{"compound": "H-covered AlN(0001)-2×2 with N adatoms", "system": "neutral P atom on N's site, 1.00 nm² cell", "method": "rev-vdW-DF2//r²SCAN+rVV10", "remark": "r2SCAN+rVV10 missed its lab check", "segregation energy from the sixth atomic layer to an adatom's place (negative if favourable) [eV]": -3.43, "segregation energy from the sixth atomic layer to the second atomic layer (negative if favourable) [eV]": -3.71, "segregation energy from the sixth atomic layer to the fourth atomic layer (negative if favourable) [eV]": -0.31}
{"compound": "clean (001)-oriented C54 TiSi₂ surface", "system": "N atom (bonded to 2 N, and to Si of the surface) of intact adsorbed benzotriazole, adsorption density 0.64 nm⁻²", "method": "PBEsol ΔSCF on r²SCAN+rVV10 geometries", "remark": "its lab check passed, but had no case like this; the thin slab distorts; the surface is metastable, as it has a lower form", "core-level N 1s binding energy (from the Fermi level, calibrated to one measured line) [eV]": 399.70}
{"compound": "substitutional H on an O site (H_O) in low-density amorphous InGaZnO₄ (5.24 g/cm³)", "system": "Ga–H–Zn bridge in charge state +1, Ga–H 1.59 Å, H–Zn 1.98 Å, min. H···O separation 2.82 Å", "method": "DFT-r2SCAN", "remark": "a learned potential made the glass; this method's wavenumbers just missed their lab check", "highest harmonic wavenumber of H [cm-1]": 1736, "Bader charge of H [e]": -0.43}
{"compound": "amorphous Ga2O3", "system": "Ga atom (neighbours O at 1.84, 1.87, 1.87 and 1.89 Å; nearest metal Ga at 3.09 Å; 4.93 Å from the defect) at an O vacancy holding one H (charge 0; as H on metal; the missing O was bonded to 3 Ga; nearest metals Ga at 1.9 Å, Ga at 2.0 Å, Ga at 3.0 Å, Ga at 3.0 Å and Ga at 3.0 Å)", "method": "HSE06 on r²SCAN geometries", "remark": "not checked against measurements; a learned potential made the glass; this method's Ga and In couplings were 30 to 70% too small in two measured radicals; the isotropic part lacks core polarization; this form is never the stable one in HSE06", "isotropic ⁶⁹Ga hyperfine coupling [MHz]": 154, "principal ⁶⁹Ga hyperfine value (smallest in size) [MHz]": 150, "principal ⁶⁹Ga hyperfine value (middle in size) [MHz]": 150, "principal ⁶⁹Ga hyperfine value (largest in size) [MHz]": 162}
{"compound": "AuAl", "space_group": "P21/m", "system": "interstitial Cl, cell with β = 92°", "method": "DFT-r2SCAN", "remark": "not checked against measurements; a host atom left its site as it relaxed; may depend on the cell's size", "formation energy relative to that of Cl's most stable site (extreme Au-rich limit, where a native defect costs no energy) [eV]": 1.39, "formation energy relative to that of Cl's most stable site (extreme Al-rich limit, where a native defect costs no energy) [eV]": 2.36, "formation energy relative to that of Cl's most stable site (chemical potentials midway between their two extremes) [eV]": 1.87}
{"compound": "Mo5Si3", "space_group": "I4/mcm", "system": "interstitial Si", "method": "r²SCAN + transition-state theory with r²SCAN vibrations", "remark": "this method missed its lab check on diffusion in compounds", "log10 of the defect's own diffusion coefficient in cm²/s at 300 °C (along c)": -5.2}
{"compound": "gas-phase ion-pair formation e⁻ + CoCp(CO)(N2) → CoCp(N2)⁻ + CO⁺ + e⁻", "method": "B2GP-PLYP-D3(BJ)//ωB97X-D3(BJ)", "remark": "not checked against measurements; the double hybrid and the other functionals disagree; a ground state's spin is unsure", "thermochemical threshold energy at 0 K [eV]": 15.94}
{"compound": "m-hafnia", "system": "cobalt interstitial defect, charge 0, spin 1/2, about C1 symmetry, nucleus: O with 4 Hf at 2.10 to 2.29 Å, 2.89 Å from the atom with the most spin", "method": "PBEsol on HSE06 geometries", "isotropic ¹⁷O hyperfine coupling a [MHz]": 2.47, "axial ¹⁷O hyperfine coupling b (A∥ = a + 2b) [MHz]": 1.16, "quadrupole coupling eQVzz/h of ¹⁷O [MHz]": 0.65, "net spin on the atom (in its Voronoi cell) [electrons]": -0.017}
{"compound": "Ge(111), with one Cl on each top Ge atom", "method": "HSE06//r²SCAN+rVV10", "remark": "a thin slab's edges, which may be those of its other face", "valence band maximum relative to the vacuum level [eV]": -6.37, "conduction band minimum relative to the vacuum level [eV]": -5.29}
{"compound": "C at the Σ5 symmetric tilt grain boundary on the (210) plane with [001] tilt axis in fcc Rh", "system": "most favorable interstitial site, 1 solute per 0.81 nm² of boundary", "method": "DFT-r2SCAN", "remark": "this method missed its lab check", "segregation energy from an interstitial site in bulk Rh (negative if bound) [eV]": -1.05}
{"compound": "amorphous In-Ga-Zn-O (In:Ga:Zn = 4:1:1)", "system": "O atom (bonded to 2 In, 1 Ga and 1 Zn; to 3 In and 1 Zn without the defect; 1.79 Å from the defect) at interstitial H (charge -1; as a hydroxyl; nearest metals In at 2.4 Å, Zn at 2.5 Å, In at 2.5 Å, In at 2.8 Å and In at 2.9 Å)", "method": "DFT-r2SCAN", "remark": "such values missed their lab check; a learned potential made the glass; metals trap two of the electrons, and in HSE06 such forms are almost never as stable as charge +1; includes a lasting rearrangement of the glass", "quadrupole coupling C_Q of ¹⁷O [MHz]": -1.46, "field-gradient asymmetry η": 0.49}
{"compound": "N on O's site in amorphous Ga-Zn oxide (Ga:Zn = 2:1)", "system": "charge 0, with N bonded to Ga at 1.89 Å, Ga at 1.90 Å, Zn at 2.00 Å", "method": "DFT-r2SCAN", "remark": "a learned potential made the glass", "Bader charge of that N [e]": -1.19}
{"compound": "Zn atom inserted into amorphous Al₂SiO₅", "system": "defect charge +2, EF at mid-gap, mean over cells (lowest-energy site in each)", "method": "r²SCAN+rVV10 on r²SCAN geometries", "remark": "not checked against measurements; a learned potential made the glass", "solution energy (against bulk Zn) [eV]": 0.54, "solution energy (against a free Zn atom) [eV]": -1.14}
{"compound": "the product complex of the gas-phase abstraction RuF5 + H → RuF4 + HF", "system": "quintet", "method": "PW6B95-D3(BJ)//ωB97X-D3(BJ)", "remark": "not checked against measurements", "enthalpy at 298 K relative to the separated reactants [kJ/mol]": -346.8}
{"compound": "surface-fluorinated bixbyite In₂O₃(111) (F coverage: 3.4 atoms/nm²)", "system": "reaction In* + 3 F* + 3 HBr(g) → In vacancy + InBr3(g) + 3 HF(g) at a top In atom (originally bonded to 3 O and 3 F), 1.78 nm^2 surface supercell", "method": "RPBE//r²SCAN+rVV10", "remark": "r2SCAN+rVV10 missed its lab check on which materials etch", "overall reaction energy per atom removed [eV]": 1.56}
{"compound": "amorphous SiO2 with 4.1 OH per nm²", "system": "reaction O-H* + Ru(EtCp)2 → O-Ru(EtCp)* + EtCpH (Ru(EtCp)2 = bis(ethylcyclopentadienyl)ruthenium) at a full inhibitor layer of butyl(dimethylamino)dimethylsilane (bound by SiMe2(nBu)(NMe2) + H* → SiC6H15* + C2H7N; 2.1 per nm²), less one molecule per cell,, 1.45 nm² cell", "method": "r²SCAN+rVV10", "remark": "not checked against measurements; one patch of a glass that a learned potential made; the separated products may be too high; the slab has a lower form", "reaction energy (from the separated reactants to the separated products) [eV]": 1.80}
{"compound": "epitaxial W strained to the in-plane lattice of Rh(111)", "system": "1 ML", "method": "r²SCAN+rVV10", "remark": "the slab's magnetism may be an artefact", "work function [eV]": 5.72, "shortest distance from the first layer to substrate Rh [Å]": 2.64, "Bader charge per atom of the first layer [e]": 0.29, "magnitude of the top layer's Hirshfeld spin moment per atom [μB]": 0.00, "top layer's d-band centre relative to the Fermi level [eV]": 0.07}
{"compound": "aqueous oxidation of the Si-H bond of Si(OSiH3)(SiH3)2-H (a cluster model of silicon's native oxide) by HO2⁻", "system": "stepwise oxidation mechanism, 3 additional explicit waters, etchant concentration 1 mol/L", "method": "PBE0-D3(BJ)/SMD//B3LYP-D4", "remark": "this method missed its lab check; the change with temperature is unreliable", "log10 of the Eyring rate per bond in s⁻¹ (80 °C, 1 mol/L of etchant)": 4.9}
{"compound": "C", "space_group": "Fd-3m", "system": "As on C's site next to Mg on C's site, in its lowest form at each charge", "method": "DFT-r2SCAN", "lowest principal value of the elastic dipole (positive if it expands the crystal) (charge +1, Fermi level at the valence band top) [eV]": 16.7, "middle principal value of the elastic dipole (positive if it expands the crystal) (charge +1, Fermi level at the valence band top) [eV]": 66.2, "highest principal value of the elastic dipole (positive if it expands the crystal) (charge +1, Fermi level at the valence band top) [eV]": 66.2}
{"compound": "an isolated pair of neutral Br and Hg atoms", "system": "lowest electronic state found, spin-unrestricted", "method": "scalar-relativistic r²SCAN", "net number of unpaired spins (0.35 Å apart)": 1, "net number of unpaired spins (0.4 Å apart)": 3, "net number of unpaired spins (0.45 Å apart)": 1, "net number of unpaired spins (0.5 Å apart)": 1, "net number of unpaired spins (0.6 Å apart)": 1, "net number of unpaired spins (0.7 Å apart)": 1}
{"compound": "O at the symmetric Σ9 (221)[1-10] tilt GB in Cu (fcc)", "system": "at interstitial sites, 2.61 atoms nm⁻² of solute", "method": "PBEsol + Landauer transport", "remark": "the same calculation in r2SCAN missed its lab check on pure metals' clean boundaries", "specific resistance added to the clean boundary's [fΩ m²]": 0.27, "specific resistance [fΩ m²]": 0.516, "mean electron reflection probability [%]": 37.0, "Landauer conductance per area [×10¹⁵ S/m²]": 0.7182}
{"compound": "H-terminated Si(111) (one H per surface Si atom)", "system": "etch step (*Si)GeHF2 + HF(g) + H2O(g) → *SiH + GeHF3(g) + H2O(g) (HF breaking the last Ge-Si back bond, with H2O as the proton's relay), supercell cross-section 1.15 nm²", "method": "transition-state theory on rev-vdW-DF2//r²SCAN+rVV10", "remark": "r2SCAN+rVV10 missed its lab check on barriers", "log10 of the rate constant of crossing the barrier in s⁻¹ (from the adsorbed state, 25 °C)": -15.7, "log10 of the rate constant of crossing the barrier in s⁻¹ (from the adsorbed state, 250 °C)": -4.2, "log10 of the rate constant of crossing the barrier in s⁻¹ (from the adsorbed state, 600 °C)": 1.9}
{"compound": "WS₂ with 4 layers stacked AbA, CaC, AbA, BaB from the bottom up", "system": "registry given bottom first, anions in caps", "method": "optB86b-vdW", "remark": "not checked against measurements", "spacing between the facing atomic planes of layers 1 and 2 (from the bottom) [Å]": 3.067, "spacing between the facing atomic planes of layers 2 and 3 (from the bottom) [Å]": 3.064, "spacing between the facing atomic planes of layers 3 and 4 (from the bottom) [Å]": 3.073}
{"compound": "bare Ru(0001) vs. a-HfO₂ (6.7 OH/nm²)", "system": "initial uptake of trichloro(cyclopentadienyl)hafnium after the inhibitor (dimethylamino)trimethylsilane (100 Pa; a layer with a one-molecule gap in each cell wherever it stays), precursor partial pressure 10 Pa", "method": "transition-state theory on r²SCAN+rVV10 (no better than guessing on published processes)", "remark": "this method missed its lab check on sticking probabilities; first steps on ideal surfaces, not a film's selectivity; one patch of a glass that a learned potential made; this approach missed its lab check on selectivity; uptake on HfO2 is rough; uptake on Ru(0001) may be too high", "log10 of the uptake rate on Ru(0001) over that on HfO2 (150 °C)": 4.9, "log10 of the uptake rate on Ru(0001) over that on HfO2 (250 °C)": 5.1}